Compound  Case  Theory  Remark  Fermi level below the valence band edge (undoped host with as many holes in jellium) [eV]
Si (Fd-3m) with B on 0.463% of the Si sites (2.3×10²⁰ cm⁻³)  periodic array of neutral dopants, at the undoped r2SCAN lattice, no spin-orbit coupling  TASK on r2SCAN geometries  not checked against measurements  0.133